Simulation summary

Ti2NbPd [P4/mmm]
functional: r2SCAN
reflectance (450 nm): 50 %
reflectance (550 nm): 62 %
reflectance (633 nm): 65 %
reflectance (650 nm): 64 %

CoNi5As [P4/mmm]
functional: r2SCAN
largest spin moment within a sphere: 2.19 μB

CaPd4In [F-43m]
functional: r2SCAN
volume: 18.0 Å³/atom

Ca5Mg4 [I4/mmm]
functional: r2SCAN
volume: 32.2 Å³/atom

Rb2Ag3Cl8 [P4/mmm]
functional: r2SCAN+rVV10
volume: 25.8 Å³/atom

NiGe2 [C2/m]
functional: r2SCAN
electrons per atom (filled shells, Ni 3d): 8.9
band centre from the Fermi level (filled shells, Ni 3d): -2.69 eV
electrons per atom (filled shells, Ge 4s): 1.5
band centre from the Fermi level (filled shells, Ge 4s): -8.71 eV
electrons per atom (filled shells, Ge 4p): 2.6
band centre from the Fermi level (filled shells, Ge 4p): -4.48 eV

Ag6OF4 [Cc]
functional: r2SCAN
electrons per atom (filled shells, Ag 4d): 9.8
band centre from the valence band top (filled shells, Ag 4d): -2.60 eV
electrons per atom (filled shells, O 2p): 5.0
band centre from the valence band top (filled shells, O 2p): -3.14 eV
electrons per atom (filled shells, F 2p): 5.7
band centre from the valence band top (filled shells, F 2p): -4.21 eV

C8H9N3O2S2 [P-1]
functional: HSE06
calculated band gap: 3.53 eV

SrCaIrGa [R3m]
functional: r2SCAN+rVV10
mean interband ε2 from 800 to 2500 nm: 28

C11H15N3O3 [P21]
functional: r2SCAN + SOC
valence spin splitting: 0.00 meV
conduction spin splitting: 1 meV

YCdInS4 [Imma]
functional: r2SCAN
hole mass (along b): 0.66 m_e
hole mass (along a): 1.5 m_e
hole mass (along c): 1.6 m_e

Mo4InGaC2 [P-6m2]
functional: r2SCAN
unscreened plasma energy of free electrons: 4.65 eV
least unscreened plasma energy over polarisations: 1.81 eV
lowest plasmon: 19.37 eV
sunlight absorbed by an opaque piece: 44 %
daylight through a 10 nm film: 30 %
width of hyperbolic range: 0.00 eV